Simulation summary

## amorphous Ga-Zn-O with Ga:Zn = 2:1, O atom (bonded to 4 Ga; 2.86 Å from the defect) at an O vacancy holding one H (charge -1; as H on metal; the missing O was bonded to 2 Ga and 1 Zn; nearest metals Ga at 1.8 Å, Ga at 1.9 Å, Ga at 3.1 Å, Ga at 3.1 Å and Zn at 3.3 Å)
HSE06 on r2SCAN geometries results
remark: such values missed their lab check; a learned potential made the glass; metals trap two of the electrons
¹⁷O quadrupolar coupling constant C_Q: -1.98 MHz

## cubic Mo in Im-3m, #229, random substitution of molybdenum by titanium, 25.0 per 100 lattice sites
PBEsol results
root-mean-square displacement of atoms from their ideal lattice positions: 0.04 Å
largest eigenvalue of the strain tensor relative to the volume-matched perfect crystal, in any cell, accurate to within 2 points: 0.2 %

## α-quartz SiO2 in P3221, C on O's site next to a vacancy of O, net spin 2 μB at charge 0 and 1 μB at charge -1
DD-r2SCAN results
remark: the spin is unsure; such barriers missed their lab check, and real ones can be far lower
height of the crossing point above the initial-state minimum in the configuration coordinate diagram, electron capture at q = 0: 1.91 eV
activation barrier for capture of an electron at charge 0, Marcus model: 1.89 eV

## Si–N bond-breaking reaction of Si(NHSiH3)2(NH2)-NH2 (a cluster representing silicon nitride) with HF and HCl in water, 3 further explicit waters, etchant at 1 mol/L, its parts already together, associative path
r2SCAN-D4/SMD//B3LYP-D4 results
remark: this method missed its lab check; ωB97M-V's Si-N barriers are far below those from measured etch rates
largest free energy barrier at 25 °C measured from the reactants or any preceding minimum: 57.7 kJ mol⁻¹
common logarithm of the transition-state theory (TST) rate per bond per second with 1 molar pre-associated etchant at 25 °C: 2.7

## the reaction SiClF* → SiF* + Cl* on Mo/Si-terminated tetragonal MoSi2(110)
rev-vdW-DF2 results
remark: this method missed its lab check
ETS − EIS, with the adsorbed reactant as initial state: 0.16 eV

## monoclinic HfO2, complex of hafnium-site titanium and the oxygen vacancy (Ti_Hf–V_O), on the O site with 3 Hf neighbours at a mean 2.08 Å, net spin 2 μB at charge 0 and 1 μB at charge -1, in a metastable form at charge -1
DD-r2SCAN + one-dimensional multiphonon theory with HSE06 coupling results
remark: such values missed their lab check badly, and real capture can be far faster
direct multiphonon-emission cross section for conduction-band electron capture at room temperature, q = 0: 6.9e-18 cm²

## N(CH3)2/Si-terminated NbSi2(10-12) with an N precoverage of 5.9 nm⁻², 1.53 nm² cell
rev-vdW-DF2 results
remark: this method missed its lab check on clean surfaces; the surface itself rearranges; the layer has a lower arrangement that the search missed
ΔEf (vs. CH4(g), NH3(g), H2(g)): 0.53 eV
adsorption energy relative to that on the clean surface (positive = destabilized): -0.01 eV

## zinc-blende GaAs in F-43m, Na on Ga's site, charge -1, spin 1/2, about C3v symmetry, nucleus: Ga with 4 As at 2.45 to 2.46 Å, 4.2 Å from the atom with the most spin, mean of 3 alike
HSE06 results
remark: the isotropic part lacks core polarization
smallest-magnitude principal value of the ⁶⁹Ga hyperfine tensor: -7.72 MHz
intermediate-magnitude principal value of the ⁶⁹Ga hyperfine tensor: -8.19 MHz
⁶⁹Ga principal hyperfine coupling constant (largest in magnitude): -9.00 MHz